First-principles data

monoclinic Bi1 Co1 O5 Sn1 (C2/c), Sn-119 Mossbauer data
functional: r2SCAN
Sn isomer shift δ (vs. CaSnO3 or SnO2): 0.15 mm/s
quadrupole splitting (QS) at the Sn site: -0.75 mm/s
Sn-site Vzz: 8.64 ×10²¹ V/m²
tin electric field gradient (EFG) asymmetry parameter: 0.51

SrSnSb (Cmcm), 119Sn Mössbauer spectrum
functional: r2SCAN+rVV10
Sn isomer shift δ (vs. CaSnO3 or SnO2): 2.48 mm/s
quadrupole splitting (QS) at the Sn site: -1.05 mm/s
Sn-site Vzz: 12.4 ×10²¹ V/m²
tin electric field gradient (EFG) asymmetry parameter: 0.41

hexagonal Cu1 Sn1 U1 (P63/mmc), Sn-119 Mossbauer data
functional: r2SCAN
Sn isomer shift δ (vs. CaSnO3 or SnO2): 1.71 mm/s
quadrupole splitting (QS) at the Sn site: 0.12 mm/s
Sn-site Vzz: -1.50 ×10²¹ V/m²
tin electric field gradient (EFG) asymmetry parameter: 0.17

cubic Ag1 Sn1 Sr2 (Fm-3m), Sn-119 Mossbauer data
functional: r2SCAN
Sn isomer shift δ (vs. CaSnO3 or SnO2): 2.03 mm/s
quadrupole splitting (QS) at the Sn site: 0.00 mm/s

tetragonal As2 Pd7 Sn1 Te2 (I4/mmm), Sn-119 Mossbauer data
functional: r2SCAN
Sn isomer shift δ (vs. CaSnO3 or SnO2): 1.64 mm/s
quadrupole splitting (QS) at the Sn site: -0.26 mm/s
Sn-site Vzz: 3.20 ×10²¹ V/m²
tin electric field gradient (EFG) asymmetry parameter: 0.00

Ba2ZnSn (P21/m), 119Sn Mössbauer spectrum
functional: r2SCAN
Sn isomer shift δ (vs. CaSnO3 or SnO2): 1.95 mm/s
quadrupole splitting (QS) at the Sn site: 0.53 mm/s
Sn-site Vzz: -5.84 ×10²¹ V/m²
tin electric field gradient (EFG) asymmetry parameter: 0.76

tetragonal Al1 Ru2 Sn1 (P4/mmm), Sn-119 Mossbauer data
functional: r2SCAN
Sn isomer shift δ (vs. CaSnO3 or SnO2): 1.10 mm/s
quadrupole splitting (QS) at the Sn site: -0.26 mm/s
Sn-site Vzz: 3.09 ×10²¹ V/m²
tin electric field gradient (EFG) asymmetry parameter: 0.00

orthorhombic Au1 Mg8 Sn2 (Immm), Sn-119 Mossbauer data
functional: r2SCAN
Sn isomer shift δ (vs. CaSnO3 or SnO2): 1.96 mm/s
quadrupole splitting (QS) at the Sn site: 0.16 mm/s
Sn-site Vzz: -1.79 ×10²¹ V/m²
tin electric field gradient (EFG) asymmetry parameter: 0.65